DFT results

Si5O4N4 [Pca21, no. 29] was studied in r2SCAN, where its average volume per atom equals 12 Å3/atom.
Within r2SCAN+rVV10, BaY2Hf4Se12 [C2/m] (element: Se) is found to have a surface selenium vacancy formation energy of 4.21 eV.
Pt5Cd3 intermetallic [I4/mmm, no. 139] was studied in r2SCAN, where its G equals 58 GPa and its Young's modulus E equals 158 GPa.
hafnium tantalum carbide (Hf3Ta2C5) [Immm, no. 71] was studied in r2SCAN, where its calculated E_gap equals 0.0 eV.
VCoPo [F-43m] was studied in r2SCAN, where its calculated density equals 9.26 g cm⁻³, its E_compound − E_competing phases equals 462 meV/atom, its cohesive energy equals 3.60 eV per atom and its DOS at the Fermi level equals 0.87 per eV per atom.
yttrium aluminum germanide (Y2AlGe) [P21/m, no. 11] was studied in r2SCAN (remark: the magnetic order is undecided), where its magnetic moment per atom equals 0.1 μB per atom.
sodium indium chromium sulfide (Na2InCr2S6) [C2/m, no. 12] was studied in r2SCAN, where its ΔEf equals -1.0 eV per atom.
Al2NiGeO6 [P-3m1, no. 164] was studied in r2SCAN+U, where its ΔEf equals -2.4 eV per atom.
The (100) surface of Zn2Ga2S5 [P21] was studied in r2SCAN, where its surface energy per unit area equals 0.3 J m-2.
Within r2SCAN+rVV10, the (211) surface of LiBr [F-43m] is found to have a surface energy per unit area of 0.4 J m-2.
the (001) Sr4SiTeSe surface [Pnma, no. 62] was studied in the study of adsorption in HSE06 (starting from r2SCAN+rVV10's structures) (remark: at this coverage), where its ΔE_H* (HSE06) equals -0.26 eV.
TcWV6Cu4O24 [P21/c, no. 14] was studied in r2SCAN+U+rVV10, where its ΔEf equals -1.9 eV per atom.
Within r2SCAN, the (111) surface plane of Ti2Ir2PtZn intermetallic [Cmmm, no. 65] is found to have a surface energy per unit area of 1.8 J m-2.
Within r2SCAN, rubidium cadmium oxide (Rb2CdO2) [I4/mmm, no. 139] is found to have a ΔEf of -1.2 eV per atom.
The (001) surface plane of rhodium iridium boride (RhIrB2) [C2/m, no. 12] was studied in r2SCAN (remark: on (001), O next to B, H to B and Rh), where its activation barrier Ea for H2O(ads) dissociation calculated with the r2SCAN functional equals 0.37 eV and its r2SCAN saddle-point energy for H2O dissociation equals -0.2 eV.
Within r2SCAN, CoPt4 intermetallic [I4/mmm, no. 139] is found to have a B0 of 254 GPa.
Within RPBE, the (001) surface plane of titanium molybdenum nitride (Ti7MoN8) [Cmmm, no. 65] is found to have a RPBE-calculated adsorption energy E_ads for OH of -0.67 eV.
Within r2SCAN, magnesium tungsten oxide (Mg3WO6) [R-3, no. 148] is found to have a ΔEf of -2.7 eV per atom.
Within r2SCAN, the (110) cubic Sn2K2O3 surface (remark: may be polar) is found to have a surface energy per unit area of 0.6 J m-2.
ScHf5N8 [C2/m] was studied in r2SCAN, where its average volume per atom equals 13 Å3/atom.
sodium lithium tungsten oxide (NaLi3WO5) [P-1, no. 2] was studied in HSE06, where its calculated E_gap equals 5.0 eV.
The (011) surface of Al2VO4 [Imma] was studied in r2SCAN, where its surface energy per unit area equals 1.9 J m-2.
Na2SnO6H6 [R-3, no. 148] was studied in the RPA on parting layers (on PBEsol's orbitals, with r2SCAN+rVV10's spacing and relaxation), where its RPA interlayer binding energy equals 18.0 meV Å⁻².
The (101) surface plane of tungsten molybdenum silicide (W2Mo3Si3) [I4/m, no. 87] was studied in RPBE, where its DFT (RPBE) adsorption energy for O* equals -1.27 eV.